Simulation summary

compound & symmetry & system & functional & remark & surface energy [J m⁻²] \\
\hline
LaTh(110) slab & P4/mmm & - & r2SCAN & - & 0.9 \\
AgMgGaTe3(010) slab & Cm & - & r²SCAN+rVV10 & - & 0.4 \\
NaHg2GaSe4 & I-4 & (101) surface & r2SCAN & perhaps lowered by a distortion & 0.4 \\
SnGe2O6 & P42/mnm & (110) surface & r²SCAN+rVV10 & - & 1.4 \\
MgIr2Al(331) slab & Fm-3m & - & r2SCAN & - & 2.5 \\
Ni4Zn2AlGe(01-15) slab & R-3m & no spin & r2SCAN & - & 1.6 \\
In2(CN2)3(01-12) slab & R-3c & - & r2SCAN & - & 0.5 \\
NiPtSi2(010) slab & Pmc21 & no spin & r2SCAN & - & 1.8 \\
trigonal cesium nitrate(11-22) slab & - & - & r²SCAN+rVV10 & - & 0.3 \\
Sc2HgB3(0001) slab & P-3m1 & - & r²SCAN+rVV10 & - & 1.0 \\
VW(111) slab & Cmmm & - & r2SCAN & - & 3.4 \\
AcWO4Cl & P21/c & (100) surface & r2SCAN & - & 0.5 \\
Na4TeO5 & P-1 & (001) surface & r²SCAN+rVV10 & - & 0.9 \\
Li3Ti7Ir7Cu3Ga3Sb4 & R3 & (0001) surface & r2SCAN & may be polar & 1.6 \\
GaCr2O5 & Cmcm & (023) surface & r²SCAN+rVV10 & - & 1.2 \\
Ti4(CN2)N4 & Immm & (015) surface & r2SCAN & - & 1.0 \\
SmRu2Si2(105) slab & I4/mmm & - & LDA & - & 2.0 \\
ZnIn16Al14SiP32(011) slab & P1 & - & r²SCAN+rVV10 & - & 1.0 \\
CdIn2GeN4(110) slab & I-42m & - & r²SCAN+rVV10 & - & 1.8 \\
Ag2W5S12 & P2 & (102) surface & r²SCAN+rVV10 & - & 0.9 \\
PbLa3Sb4Se4S8(101) slab & P1 & - & r²SCAN+rVV10 & - & 0.5 \\
RhIn2Sn(101) slab & P42/mnm & - & r²SCAN+rVV10 & - & 0.7 \\
NbInAl2 & I4/mmm & (110) surface & PBEsol & - & 1.5 \\
neodymium aluminate(100) slab & Imma & - & r2SCAN & - & 1.8 \\